Task: estimate the r2SCAN+rVV10 shifted to the HSE06 gap result for WO(P2O7) (space group C2/m).
Answer: direct absorption edge (α = 1 μm⁻¹) 4.10 eV, calculated blueshift of the absorption onset from the bandgap 0.48 eV, direct absorption edge (α = 10 μm⁻¹) 4.78 eV, direct absorption coefficient at 589 nm 0.00 per μm and ideal solar cell efficiency for a 0.5 μm thick absorber with direct absorption only 0.2 %

Task: estimate the DFT-r2SCAN result for silver indium molybdate (AgInMo2O8) (space group C2).
Answer: ΔE_f -1.81 eV/atom

Q: What does DFT-r2SCAN give for Ba2Sr3Pd2 (space group C2/m)?
A: The interband contribution to ε_2 at 0.5 eV is 47, the interband contribution to ε_2 at 0.75 eV is 35, the interband contribution to ε_2 at 1 eV is 27, the interband contribution to ε_2 at 1.25 eV is 23, the interband contribution to ε_2 at 1.5 eV is 16 and the interband contribution to ε_2 at 2 eV is 9.5.

Q: What does DFT-r2SCAN give for Rb5Tc2O6 (space group C2/c)?
A: The local magnetic moment on Tc is 0.24 μB.

Q: What does r2SCAN+U+rVV10 give for Rb6MnI8 (space group R-3)?
A: The saturation magnetization is 0.088 T.

Q: What does DFT-r2SCAN give for DyPt2Si2 (space group I4/mmm)?
A: The electronic density of states at the Fermi level N(E_F) is 0.52 per eV per atom.

Q: What does DFT-r2SCAN give for SrNiCuGe (space group R3m)?
A: The Ni–Ge nearest-neighbor distance is 2.40 angstrom, the Cu–Ge nearest-neighbor distance is 2.46 angstrom and the Sr–Ni nearest-neighbor distance is 2.97 angstrom.

Q: What does r2SCAN+U+rVV10 give for CoPt(NH3)4(C2O4)2·4H2O (space group I222)?
A: The average QTAIM charge of N is -1.12 e, the average QTAIM charge of H is 0.53 e, the average QTAIM charge of Co is 1.47 e, the average QTAIM charge of Pt is 0.71 e, the average QTAIM charge of C is 1.74 e and the average QTAIM charge of O is -1.28 e.

Q: What does DFT-r2SCAN give for Y2Ni5Si4 (space group Fmmm)?
A: The average QTAIM charge of Y is 1.74 e, the average QTAIM charge of Ni is -0.73 e and the average QTAIM charge of Si is 0.04 e.

Task: estimate the DFT-r2SCAN result for Pt5SnSb (space group P4/mmm).
Answer: single-crystal elastic constant C11 244 GPa, single-crystal elastic constant C12 177 GPa, single-crystal elastic constant C13 165 GPa, single-crystal elastic constant C33 255 GPa, single-crystal elastic constant C44 34.0 GPa and single-crystal elastic constant C66 94.1 GPa

Task: estimate the DFT-r2SCAN result for FePd5Au6 (space group Immm).
Answer: Fe-site V_zz 5.05 ×10²¹ V/m² and η of the EFG at Fe 0.00

Task: estimate the DFT-r2SCAN result for BaAuGe (space group P63/mmc).
Answer: color coordinate L* 80, a* coordinate in CIELAB color space -10, b* value 15 and CIELAB chroma 18

Task: estimate the DFT-r2SCAN result for WMoRu6 (space group P-6m2).
Answer: Fermi-level DOS including spin-orbit effects 1.00 per eV per atom

Q: What does r2SCAN+rVV10 give for C6H2N3Cl3 (space group P21)?
A: The hole effective mass at 6° from the normal to the bc plane is 3.2 m_0, the hole eff. mass (6° from c) is 7.2 m_0 and the hole mass along the b-axis is 8.8 m_0.

Task: estimate the r2SCAN+rVV10 result for BaCeCuTe3 (space group Cmcm).
Answer: ΔE_f -1.48 eV/atom

Task: estimate the r2SCAN+rVV10 result for C18H18N8NiO2 (space group P-1).
Answer: average electron effective mass 10.00 m_0

Task: estimate the r2SCAN+U result for Ag2NiTeO6 (space group P-1).
Answer: Te–O nearest-neighbor distance 1.89 angstrom, Ni–O nearest-neighbor distance 1.99 angstrom and Ag–O nearest-neighbor distance 2.17 angstrom

Q: What does DFT-r2SCAN give for Ba3ZrOs2O9 (space group P63/mmc)?
A: The Fermi-level DOS including spin-orbit effects is 0.30 per eV per atom.

Q: What does r2SCAN+rVV10 give for C10H14Cl4N4Zn (space group C2/c)?
A: The mean atomic volume is 11.4 A^3/atom.

Q: What does DFT-r2SCAN give for Zr2TiRu3 (space group P4/mmm)?
A: The ε_1 at 633 nm is 13 and the imaginary part of the relative permittivity at 633 nm is 29.

Task: estimate the DFT-HSE06 result for MnPdO4 (space group C2/m).
Answer: calculated direct gap E_g^dir 2.86 eV

Q: What does DFT-r2SCAN give for SrLa2PtO5 (space group P4/mbm)?
A: The absolute value of the nuclear quadrupole coupling constant of lanthanum is 32.9 MHz and the maximum lanthanum nuclear quadrupole resonance (NQR) frequency is 6.39 MHz.

Q: What does DFT-r2SCAN give for Y3GaSi3 (space group Imm2)?
A: The PDOS(E_F) of yttrium 4d orbitals per eV per atom of Y is 0.57, the PDOS(E_F) of gallium 4s orbitals per eV per atom of Ga is 0.021, the PDOS(E_F) of gallium 4p orbitals per eV per atom of Ga is 0.19 and the PDOS(E_F) of silicon 3p orbitals per eV per atom of Si is 0.13.

Q: What does DFT-r2SCAN give for Ce3RuSn6 (space group Cmcm)?
A: The Fermi-level DOS including spin-orbit effects is 0.63 per eV per atom.